When CaY2Pt3 (space group P4/mmm) is calculated with DFT (r2SCAN), the density of states within about 0.2 eV of the Fermi level is 0.453 states/eV per atom.

We ran vdW-DF2 on rhombohedral KPrS2 (space group #166) (remark: doubtful: the cells may be in different spin or electronic states, so their differences needn't come from the stated change) and found that its density of states within about 0.2 eV of the Fermi level is 1.633 states/eV per atom and its mean Fermi velocity is 0.491 10⁵ m/s.

We ran HISS on A15 V3Co (biaxially strained by -1% in the (110) plane) and found that its density of states within about 0.2 eV of the Fermi level is 0.258 states/eV per atom, its energy relative to the unstrained cell is 3.401 meV/atom and its mean in-plane stress, positive in tension is -4.650 GPa.

We ran DFT (r2SCAN) on CsAuF4 (space group P4/mmm) and found that its density of states within about 0.2 eV of the Fermi level is 0.155 states/eV per atom.

When orthorhombic ordered Cd0.5Hg0.5S0.75Te0.25 (space group #47) is calculated with DFT (r2SCAN), the density of states within about 0.2 eV of the Fermi level is 0.196 states/eV per atom.

When hexagonal Nb4MgC2As (space group #187) is calculated with DFT (r2SCAN), the density of states within about 0.2 eV of the Fermi level is 0.351 states/eV per atom.

We ran DFT (PBEsol) on ScTiRh2 (space group P4/mmm) and found that its density of states within about 0.2 eV of the Fermi level is 0.723 states/eV per atom and its mean Fermi velocity is 3.420 10⁵ m/s.

We ran DFT (PBEsol) on NbW2Pt2Al4 (space group C222) (at 2 GPa) (remark: doubtful: the average over energy may be far from the value at the Fermi level itself, and can even change the other way) and found that its density of states within about 0.2 eV of the Fermi level is 0.710 states/eV per atom.

When hexagonal TaAl2 (space group #181) is calculated with OFR2, the density of states within about 0.2 eV of the Fermi level is 0.665 states/eV per atom.

When trigonal Cu2SnSTe2 (space group #156) is calculated with DFT (LDA) (remark: doubtful), the density of states within about 0.2 eV of the Fermi level is 0.605 states/eV per atom.

When orthorhombic MnV2B4 (space group #71) (lattice fixed to that of MnFe2B4) is calculated with hybrid DFT (HSE06), the density of states within about 0.2 eV of the Fermi level is 0.232 states/eV per atom, the spin polarisation near the Fermi level is -2.21 % and the largest spin moment on one atom is 2.648 μB.

When SrCd2YTe4 (space group P2/m) is calculated with AM05, the density of states within about 0.2 eV of the Fermi level is 0.515 states/eV per atom.